First-principles data

α-cristobalite SiO2(101) with 4.9 single silanols per nm², band of the bend of CH bonded to two C and Ir (mixed with the rock of CH2 bonded to two C; the 7th highest in wavenumber of 8 such; one mode per cell) at the reacting site after the step O-H* + Ir(EtCp)(cod) → O-Ir(cod)* + EtCpH (cod = 1,5-cyclooctadiene), 1.6 nm² cell by rev-vdW-DF2 (remark: not checked against measurements; the product may have lower forms) => infrared intensity I_⊥ (per cell, field perpendicular to the surface plane) 2.2 km/mol